DFT results

1. CoPtNi2 [P4/mmm]: PBEsol bulk modulus 238 GPa
2. Mg3HgO4 [P-6m2]: AM05 bulk modulus 118 GPa
3. NbRu5 [Cmmm]: SevenNet-l3i5 (machine-learned potential) bulk modulus 278 GPa
4. Ti3Ge5As [C2]: PBEsol bulk modulus 128 GPa
5. Al4N3P [Cm]: LDA bulk modulus 159 GPa
6. strontium metaniobate [C2/m]: MACE-MPA-0 (machine-learned potential) bulk modulus 85 GPa
7. RuNi4Al5 [P4/mmm]: PBEsol bulk modulus 180 GPa
8. W4C2SiGe [P-6m2]: HSE06 bulk modulus 268 GPa